Within HSE06, orthorhombic NaAg2Cl3 [Immm] is found to have a calculated smallest direct gap of 3.519 eV.

Within HSE06, tetragonal ordered HfTiGe0.5Si0.5 [P4mm] is found to have a calculated band gap of 0.00 eV.

SrCu2Al3 [P6/mmm] was studied in LDA, where its density of states within about 0.2 eV of the Fermi level equals 0.320 states/eV per atom.

wurtzite GaP (-0.75% biaxial strain parallel to (11-20)) was studied in LDA, where its energy relative to the unstrained cell equals 1.391 meV/atom and its mean in-plane stress, positive in tension equals -1.463 GPa.

L11 PtCu [R-3m] (+4.5% biaxial strain in the (11-20) plane, other dimensions held) was studied in MEAM (force field) (remark: without LO-TO splitting), where its highest zone-center phonon equals 112 cm-1.

Within GLLB-SC, orthorhombic ZnGeO3 [Amm2] ([010] axis strained by +3%, remaining dimensions unchanged) is found to have a calculated smallest direct gap of 3.314 eV.

Within PBEsol, trigonal Sc5AlN6 [P-3m1] is found to have a formation energy of -1.95 eV/atom.

triclinic Cs3CuF6 [P-1] was studied in r2SCAN+D3(BJ)-ATM (remark: doubtful), where its hole mass (harmonic mean over directions) equals 1.817 m_e.